First-principles data

## amorphous SiO2 with 4.1 OH/nm², aniline adsorbed, lateral cell area: 1.45 nm²
HSE06-D3(BJ)//r²SCAN+rVV10 results
remark: not checked against measurements; one patch of a glass that a learned potential made; the slab has a lower form
molecular adsorption energy (negative if bound): -1.16 eV

## bare W(110), tetrakis(dimethylamido)hafnium adsorbed on a full inhibitor layer of ethanol (bound by EtOH → C2H5O* + ½ H2; 6.7 per nm²), less one molecule per cell,, 1.48 nm² cell
r²SCAN+rVV10 results
remark: not checked against measurements; the reference layer relaxed to a lower form
molecular adsorption energy (negative if bound): -0.71 eV

## bare Ru(0001), bis(ethylcyclopentadienyl)ruthenium adsorbed on a full inhibitor layer of pivalic acid (bound by tBuCOOH → C5H9O2* + ½ H2; 3.8 per nm²), 1.57 nm² cell
rev-vdW-DF2//r²SCAN+rVV10 results
remark: not checked against measurements
molecular adsorption energy (negative if bound): -0.58 eV

## amorphous Al2O3 with 7.2 OH/nm², pyridine adsorbed, lateral cell area: 1.11 nm²
optB88-vdW//r²SCAN+rVV10 results
remark: not checked against measurements; includes a surface proton's move; one patch of a glass that a learned potential made; the slab has a lower form
molecular adsorption energy (negative if bound): -1.48 eV

## bare TiN(100) slab, pinacolborane adsorbed, lateral cell area: 1.16 nm²
RPBE//r²SCAN+rVV10 results
remark: not checked against measurements
molecular adsorption energy (negative if bound): 0.18 eV

## clean (111) surface of copper, MoCl5 adsorbed on a full inhibitor layer of acetic acid (bound by AcOH → C2H3O2* + ½ H2; 6.7 per nm²), less one molecule per cell,, lateral cell area: 1.48 nm²
r²SCAN+rVV10 results
remark: not checked against measurements; it binds more strongly between the inhibitors; the adsorbed precursor is ionized, so this holds only at about one per cell
molecular adsorption energy (negative if bound): -1.54 eV

## amorphous HfO2 with 6.7 OH/nm², dichlorobis(cyclopentadienyl)hafnium adsorbed on a full inhibitor layer of butanethiol (bound by BuSH + OH* → C4H9S* + H2O; 3.3 per nm²), lateral cell area: 1.19 nm²
HSE06-D3(BJ)//r²SCAN+rVV10 results
remark: not checked against measurements; one patch of a glass that a learned potential made
molecular adsorption energy (negative if bound): -0.91 eV

## β-Si3N4(0001) with 6.0 OH and 6.0 NH per nm², carrying the product of O-H* + Ru(EtCp)2 → O-Ru(EtCp)* + EtCpH, H2 adsorbed, lateral cell area: 1.50 nm²
ωB97M-V//r²SCAN+rVV10 results
remark: not checked against measurements; includes a rearrangement of the surface; the slab has a lower form
molecular adsorption energy (negative if bound): -0.41 eV

## Si(100)-(2×1), with one Cl on each dimer atom, MoO2Cl2 adsorbed, 1.18 nm² cell
HSE06-D3(BJ)//r²SCAN+rVV10 results
remark: not checked against measurements
molecular adsorption energy (negative if bound): -0.41 eV

## clean (110) surface of molybdenum, H2O adsorbed on a full inhibitor layer of butanal (bound by butanal → C4H7O* + ½ H2; 5.9 per nm²), lateral cell area: 1.54 nm²
optB88-vdW//r²SCAN+rVV10 results
remark: r2SCAN+rVV10 missed its lab check on layers' densities and losses; the reference surface relaxed to a lower form
molecular adsorption energy (negative if bound): -0.14 eV

## hydroxylated monoclinic ZrO2(-111) with 4.5 bridging OH nm⁻², H2O adsorbed on a full inhibitor layer of acetylacetone (enol) (bound by Hacac + OH* → C5H7O2* + H2O; 3.0 per nm²), lateral cell area: 1.33 nm²
optB88-vdW//r²SCAN+rVV10 results
remark: r2SCAN+rVV10 missed its lab check on layers' densities and losses
molecular adsorption energy (negative if bound): -0.78 eV

## AlN(0001) surface terminated by NH2 on three quarters of the top Al and by NH3 on the remaining quarter, tetraisopropoxohafnium adsorbed, lateral cell area: 1.00 nm²
r²SCAN+rVV10 results
remark: not checked against measurements; crowded by its periodic images; the polar slab has an unscreened field
molecular adsorption energy (negative if bound): -1.41 eV